Simulation summary

Calculations on a neutral vacancy on the germanium sublattice (site 5 of 9) in SnGe$_{9}$ (#8) (30-atom cell, Sn-rich) with PBEsol yield a defect formation energy of 2.30 eV.
With PBEsol, we obtain for a neutral vacancy on the gallium sublattice in gallium(III) nitride (36-atom cell, Ga-rich) a defect formation energy of 7.55 eV.
With r2SCAN, we obtain for a neutral vacancy on the lithium sublattice in NbMnLiO$_{4}$ (#95) (28-atom cell, from the pure elements) (remark: doubtful: it includes the strain energy of another functional's geometry) a defect formation energy of 3.46 eV.
With PW91, we obtain for a neutral vacancy on the germanium sublattice (site 1 of 3) in Ge$_{5}$C (#119) (30-atom cell, Ge-rich) (remark: doubtful: it includes the strain energy of another functional's geometry) a defect formation energy of -0.30 eV.
With PBEsol, we obtain for a neutral C vacancy (site 3 of 6) in Ti2Ta2NbVC6 (Amm2) (24-atom cell, from the pure elements) (remark: doubtful: it relaxed to a cell whose proportions differ from the given one's by over 8%) a defect formation energy of 0.49 eV.
With WC, we obtain for a neutral O interstitial in Ta2O5 (Cmmm) (28-atom cell, Ta-rich) (remark: doubtful: it includes the strain energy of another functional's geometry) a defect formation energy of 4.61 eV.
Calculations on a neutral vacancy on the selenium sublattice (site 1 of 2) in Pt$_{3}$S$_{2}$Se$_{4}$ (#12) (27-atom cell, from the pure elements) with PBE+D3(BJ) yield a defect formation energy of 2.01 eV.
Calculations on a neutral vacancy on the silicon sublattice in α-cristobalite silicon dioxide (24-atom cell, Si-rich) with RPBE (remark: doubtful: it includes the strain energy of another functional's geometry) yield a defect formation energy of 15.25 eV.
Calculations on a neutral vacancy on the hafnium sublattice (site 1 of 4) in HfSSe (#156) (36-atom cell, from the pure elements) with MACE-MPA-0 (machine-learned potential) (remark: doubtful: it includes the strain energy of another functional's geometry) yield a defect formation energy of 6.53 eV.
Calculations on a neutral N vacancy in YN (F-43m) (32-atom cell, Y-rich) with SevenNet-0 (machine-learned potential) yield a defect formation energy of 0.34 eV.
Calculations on a neutral phosphorus self-interstitial in GaIn$_{3}$P$_{2}$As$_{2}$ (#6) (32-atom cell, from the pure elements) with PBEsol yield a defect formation energy of 1.69 eV.
With PET-OMat-S (machine-learned potential), we obtain for a neutral vacancy on the germanium sublattice (site 3 of 15) in Ge$_{15}$Si (#156) (48-atom cell, Si-rich) a defect formation energy of 2.44 eV.
Calculations on neutral hydrogen at an interstitial site in nickel monosulfide (#131) (32-atom cell, S-rich) with PET-MAD-S 1.6 (machine-learned potential) yield a defect formation energy of 0.19 eV.
Calculations on a neutral vacancy on the indium sublattice (next to 1 P and 3 Sb) in In$_{4}$PSb$_{3}$ (#25) (32-atom cell, from the pure elements) with r2SCAN (remark: doubtful) yield a defect formation energy of 2.74 eV.
Calculations on a neutral vacancy on the aluminum sublattice (site 1 of 2) in InAl$_{2}$ScO$_{6}$ (#146) (40-atom cell, from the pure elements) with MACE-MPA-0 (machine-learned potential) yield a defect formation energy of 11.11 eV.
Calculations on a neutral vacancy on the zirconium sublattice (site 1 of 2) in TiZr$_{2}$HfO$_{8}$ (#6) (24-atom cell, from the pure elements) with MACE-MPA-0+D3(BJ) (machine-learned potential) yield a defect formation energy of 13.70 eV.
With PBEsol, we obtain for a neutral lithium-on-mercury antisite in B2 HgLi (32-atom cell, Hg-rich) a defect formation energy of 1.29 eV.
Calculations on neutral carbon at an interstitial site in Co$_{3}$Ti$_{3}$Ge$_{2}$Si (#143) (27-atom cell, from the pure elements) with PBEsol yield a defect formation energy of 0.80 eV.
With r2SCAN, we obtain for a neutral O interstitial in SnGeSi2O8 (C2) (24-atom cell, from the pure elements) (remark: doubtful: it includes the strain energy of another functional's geometry) a defect formation energy of 1.68 eV.
With PBE, we obtain for a neutral single vacancy in gold (27-atom cell, from the pure elements) a defect formation energy of 0.42 eV. In the lab, Au (Fm-3m) shows a vacancy formation energy of 0.95 eV (best value from quenching and positron annihilation).
With PBE, we obtain for a neutral vacancy on the sulfur sublattice (next to 2 Mo and 1 Nb) in a sheet of ReMoNbS$_{6}$ (27-atom cell, from the pure elements) a defect formation energy of 2.66 eV.
With PBE, we obtain for a neutral vacancy on the zirconium sublattice in polar orthorhombic zirconium oxide (24-atom cell, O-rich) (remark: doubtful: it includes the strain energy of another functional's geometry) a defect formation energy of 5.69 eV.
With PBE, we obtain for a neutral vacancy on the lead sublattice in PbZr$_{3}$Hf$_{2}$ (#187) (24-atom cell, from the pure elements) (remark: doubtful: it includes the strain energy of another functional's geometry) a defect formation energy of 1.11 eV.
Calculations on a neutral tungsten-on-niobium antisite in a sheet of WNbS$_{4}$ (36-atom cell, from the pure elements) with r2SCAN (remark: doubtful: it includes the strain energy of another functional's geometry) yield a defect formation energy of 0.84 eV.